## ordered In$_{0.8}$Al$_{0.2}$P$_{0.4}$As$_{0.6}$ (#44), neutral point defect $\mathrm{In_{As}}$ (site 3 of 3), 30-atom cell, from the pure elements
r²SCAN results
energy of formation: 3.16 eV

## PbCd$_2$STe$_2$ (#156), neutral point defect $\mathrm{Va_{Pb}}$, 24-atom cell, from the pure elements
r²SCAN+rVV10 results
remark: doubtful: it relaxed to a cell whose proportions differ from the given one's by over 8%
energy of formation: 2.49 eV

## Ba$_2$Zr$_6$O$_{13}$ (#12), neutral point defect $\mathrm{Va_{Zr}}$ (site 2 of 3), 42-atom cell, from the pure elements
mBEEF results
remark: doubtful: it includes the strain energy of another functional's geometry
energy of formation: -0.22 eV

## K2P3 (Fmmm), neutral P vacancy (4-fold site), 30-atom cell, P-rich
PBEsol results
energy of formation: 1.13 eV

## TaNb$_4$Se$_2$S$_2$ (#12), neutral point defect $\mathrm{S_{i}}$, 27-atom cell, from the pure elements
rMS-RPBEl results
remark: doubtful: it includes the strain energy of another functional's geometry
energy of formation: 3.11 eV

## LaIrCoP$_2$ (#119), neutral point defect $\mathrm{Ir_{La}}$, 25-atom cell, from the pure elements
r²SCAN+SOC results
remark: doubtful: it includes the strain energy of another functional's geometry
energy of formation: 4.19 eV

## In$_2$NAs (#1), neutral point defect $\mathrm{Va_{N}}$ (site 2 of 3), 24-atom cell, from the pure elements
HSE06 results
energy of formation: 1.12 eV

## SnGe$_9$Si$_2$ (#115), neutral point defect $\mathrm{Ge_{Sn}}$, 48-atom cell, from the pure elements
HSE06 results
remark: doubtful: it includes the strain energy of another functional's geometry
energy of formation: -0.28 eV